Hf3Zr2Ge3 [P63/mcm, No. 193], As_Ge, 1 in 12
functional: GGA-PBEsol
substitution energy E_sub: -0.42 eV

V4AuAlC2 [P-6m2], (11-20) surface, 7.2 Å film
functional: r²SCAN
mean distance to the closest neighbouring atom: 2.136 angstrom
slab thickness d between the centres of the outermost atoms: 6.194 angstrom
shortest nearest-neighbor distance: 1.886 angstrom

Al4B2N2AsP3 [P1, No. 1]
functional: GGA-PBEsol
formation enthalpy: -0.56 eV atom⁻¹

(001)-oriented Sr2NF surface [Fd-3m, No. 227], 7.9 Å film
functional: HSE
computed direct band gap: 1.584 eV

Ra2CaWO6 [Fm-3m, No. 225]
functional: GGA-PBEsol
Voigt–Reuss–Hill shear modulus: 68.06 GPa
polycrystalline Young's modulus (Hill): 172.0 GPa
elastic tensor component C11: 230.2 GPa
elastic tensor component C12: 66.82 GPa
elastic tensor component C44: 60.25 GPa

Zr3S5Te [P31m], sheet, 2 layers
functional: HISS
E_vac − E_CBM: 5.03 eV

Ca2Pt3InGa4 [P-4m2], neutral Pt vacancy (8-fold site), 30-atom cell
functional: r²SCAN
average outward breathing displacement of the defect's nearest neighbours: 0.064 angstrom
largest host-atom relaxation distance: 0.179 angstrom

(010)-oriented Ga6P2As3Sb surface [Cm, No. 8], 6.0 Å film
functional: MACE-MPA-0 (machine-learned potential)
surface energy per unit area: 0.54 J/m^2